{"formula": "tetragonal Sr3Ru2O7 (strontium ruthenium oxide)", "sg": "#139", "case": "-0.75% uniaxial strain parallel to [110]", "xc": "PBE", "net magnetic moment μ [μB per atom]": 0.3}
{"formula": "CrTaO4", "sg": "I41md", "case": "spins ferromagnetic", "xc": "PBE+U", "net magnetic moment μ [μB per atom]": 0.5}